Computed values

* Cu3CdZn2Te6 [P3m1]: MACE-MPA-0 (machine-learned potential) shear modulus (Hill average) 13.07 GPa, Young's modulus (Hill average) 35.57 GPa, elastic constant C11 61.64 GPa, elastic constant C12 34.84 GPa, elastic constant C13 29.71 GPa, elastic constant C33 72.68 GPa
* ordered AlP0.4As0.6 [Cm]: PET-OMAD-S (machine-learned potential) shear modulus (Hill average) 37.92 GPa, Young's modulus (Hill average) 97.12 GPa, Poisson's ratio (Hill average) 0.280, Vickers hardness (empirical estimate) 5.726 GPa, longitudinal speed of sound in a polycrystal 6.230 km/s, transverse speed of sound in a polycrystal 3.441 km/s
* SnSrBr6 [Fm-3m]: PBEsol shear modulus (Hill average) 5.64 GPa, Young's modulus (Hill average) 15.45 GPa, elastic constant C11 51.49 GPa, elastic constant C12 4.12 GPa, elastic constant C44 0.81 GPa
* In2STe2 [Imm2]: r²SCAN shear modulus (Hill average) 12.27 GPa, Young's modulus (Hill average) 30.55 GPa, Poisson's ratio (Hill average) 0.245, longitudinal speed of sound in a polycrystal 2.683 km/s, transverse speed of sound in a polycrystal 1.560 km/s
* AuPt4Ba [P-6m2]: PET-OMat-S (machine-learned potential) shear modulus (Hill average) 59.14 GPa, Young's modulus (Hill average) 154.7 GPa, highest zone-centre vibration of the computed cell 188.5 cm⁻¹, energy of mixing from BaPt5 and BaAu5 in the P6/mmm structure -11.60 meV/atom, Poisson's ratio (Hill average) 0.308, longitudinal speed of sound in a polycrystal 3.745 km/s
* AuNi4Zr [F-43m]: PET-OMat-S (machine-learned potential) shear modulus (Hill average) 87.71 GPa, Young's modulus (Hill average) 226.9 GPa, elastic constant C11 282.0 GPa, elastic constant C12 133.4 GPa, elastic constant C44 97.96 GPa, Poisson's ratio (Hill average) 0.293
* Al2GaB2Sb5 [Imm2]: PBEsol shear modulus (Hill average) 37.28 GPa, Young's modulus (Hill average) 94.44 GPa, Poisson's ratio (Hill average) 0.267, Vickers hardness (empirical estimate) 5.630 GPa, longitudinal speed of sound in a polycrystal 4.748 km/s, transverse speed of sound in a polycrystal 2.679 km/s
* CuRuNb [P63/mmc]: MACE-MPA-0 (machine-learned potential) shear modulus (Hill average) 60.32 GPa, Young's modulus (Hill average) 166.6 GPa, elastic constant C11 340.9 GPa, elastic constant C12 215.5 GPa, elastic constant C13 131.7 GPa, elastic constant C33 455.3 GPa
* PtZrHfN [P-6m2]: MACE-MPA-0 (machine-learned potential) shear modulus (Hill average) 52.94 GPa, Young's modulus (Hill average) 142.9 GPa, elastic constant C11 209.7 GPa, elastic constant C12 111.3 GPa, elastic constant C13 137.2 GPa, elastic constant C33 246.1 GPa
* ZnHgCd4Se6 [P3m1]: PBEsol shear modulus (Hill average) 15.68 GPa, Young's modulus (Hill average) 42.82 GPa, elastic constant C11 73.30 GPa, elastic constant C12 43.89 GPa, elastic constant C13 38.15 GPa, elastic constant C33 90.26 GPa
* Pd3AgCa8 [P422]: PET-MAD-S 1.6 (machine-learned potential) shear modulus (Hill average) 15.15 GPa, Young's modulus (Hill average) 39.75 GPa, elastic constant C11 65.35 GPa, elastic constant C12 25.27 GPa, elastic constant C13 24.13 GPa, elastic constant C33 44.47 GPa
* ordered BaSe0.8Te0.2 [I4/m]: PET-OMat-S+D3(BJ) (machine-learned potential) shear modulus (Hill average) 20.51 GPa, Young's modulus (Hill average) 51.81 GPa, elastic constant C11 78.15 GPa, elastic constant C12 20.26 GPa, elastic constant C13 11.12 GPa, elastic constant C33 86.52 GPa
* NaPSe2 [R3m]: PBEsol shear modulus (Hill average) 26.64 GPa, Young's modulus (Hill average) 67.64 GPa, elastic constant C11 100.6 GPa, elastic constant C12 29.17 GPa, elastic constant C13 24.84 GPa
* ordered Hg0.8Zn0.2S [R3m]: Stillinger-Weber (force field) shear modulus (Hill average) 26.19 GPa, Young's modulus (Hill average) 70.55 GPa, elastic constant C11 115.3 GPa, elastic constant C12 58.33 GPa, elastic constant C13 55.83 GPa, elastic constant C33 119.7 GPa
* TiRu2NiAl2 [Cmmm]: PET-OMat-S (machine-learned potential) shear modulus (Hill average) 99.08 GPa, Young's modulus (Hill average) 253.6 GPa, Poisson's ratio (Hill average) 0.280, longitudinal speed of sound in a polycrystal 6.588 km/s, transverse speed of sound in a polycrystal 3.644 km/s, elastic Debye temperature 508.2 K
* BiInMg [F-43m]: LDA shear modulus (Hill average) 13.91 GPa, Young's modulus (Hill average) 37.69 GPa, elastic constant C11 75.68 GPa, elastic constant C12 27.05 GPa, elastic constant C44 9.40 GPa, Poisson's ratio (Hill average) 0.355
* BaSrCu4 [Immm]: PET-OMat-S (machine-learned potential) shear modulus (Hill average) 20.42 GPa, Young's modulus (Hill average) 52.66 GPa, Poisson's ratio (Hill average) 0.289, longitudinal speed of sound in a polycrystal 3.491 km/s, transverse speed of sound in a polycrystal 1.901 km/s, elastic Debye temperature 220.5 K
* La2Pd2Sn [Immm]: PET-OMat-S (machine-learned potential) shear modulus (Hill average) 18.20 GPa, Young's modulus (Hill average) 50.30 GPa, Poisson's ratio (Hill average) 0.382, longitudinal speed of sound in a polycrystal 3.419 km/s, transverse speed of sound in a polycrystal 1.494 km/s, elastic Debye temperature 172.2 K
* ZnLaCa [I4mm]: SevenNet-l3i5 (machine-learned potential) shear modulus (Hill average) 10.04 GPa, Young's modulus (Hill average) 26.18 GPa, elastic constant C11 43.19 GPa, elastic constant C12 20.53 GPa, elastic constant C13 18.17 GPa, elastic constant C33 20.24 GPa
* Al5P2As2Sb [I-4m2]: PET-OMAD-S (machine-learned potential) shear modulus (Hill average) 35.42 GPa, Young's modulus (Hill average) 90.77 GPa, elastic constant C11 119.1 GPa, elastic constant C12 34.68 GPa, elastic constant C13 53.17 GPa, elastic constant C33 102.0 GPa
* ZnHg3CdSe5 [Imm2]: PET-OMAD-S (machine-learned potential) shear modulus (Hill average) 15.79 GPa, Young's modulus (Hill average) 43.07 GPa, Poisson's ratio (Hill average) 0.363, longitudinal speed of sound in a polycrystal 3.209 km/s, transverse speed of sound in a polycrystal 1.486 km/s, elastic Debye temperature 165.6 K
* In6Ni2CuPd3 [R-3]: SevenNet-l3i5 (machine-learned potential) shear modulus (Hill average) 11.44 GPa, Young's modulus (Hill average) 32.90 GPa, elastic constant C11 91.48 GPa, elastic constant C12 89.15 GPa, elastic constant C13 74.73 GPa, elastic constant C33 133.4 GPa
* HgMgNaSb [F-43m]: PBEsol shear modulus (Hill average) 25.22 GPa, Young's modulus (Hill average) 62.68 GPa, elastic constant C11 82.97 GPa, elastic constant C12 19.35 GPa, elastic constant C44 21.59 GPa
* InCs3Cl6 [R-3]: BLYP shear modulus (Hill average) 3.61 GPa, Young's modulus (Hill average) 9.72 GPa, elastic constant C11 18.39 GPa, elastic constant C12 9.04 GPa, elastic constant C13 6.32 GPa, elastic constant C33 15.62 GPa